- clean Ir(111), band of the antisymmetric C-H stretch of CH2 bonded to C and Zn (mixed with the antisymmetric C-H stretch of CH3 bonded to C; one mode per cell) at the reacting site before the step ZnEt* → Zn* + Et* (earlier: ZnEt2 dissociates at its bond to Et), slab model with a cell area of 1.0 nm²: r2SCAN+rVV10 (remark: noisy force constants) Cartesian force constant between the bond's two atoms (along the bond) 29.6 eV/Å², share of the named motion in the band 75 %
- AlN(10-10) with 1 ML OH atop surface Al and 1 ML H atop surface N (one per site), band of the C-H stretch of CH3 bonded to N (the 3rd highest in wavenumber of 3 such; one mode per cell) at the reacting site after the step O-H* + Hf(NMe2)4 → O-Hf(NMe2)3* + HNMe2, slab model with a cell area of 0.9 nm²: r2SCAN+rVV10 (remark: noisy force constants; the product may have lower forms) Cartesian force constant between the bond's two atoms (along the bond) 26.0 eV/Å²
- hydroxylated m-HfO2(-111) surface (OH coverage: 2.3 nm⁻² terminal, 2.3 nm⁻² bridging), band of the symmetric C-H stretch of CH3 bonded to In (2 modes per cell) at the reacting site after the step O-H* + InMe3 → O-InMe2* + CH4, slab model with a cell area of 1.3 nm²: r2SCAN+rVV10 (remark: noisy force constants; the product may have lower forms) Cartesian force constant between the bond's two atoms (along the bond) 30.2 eV/Å²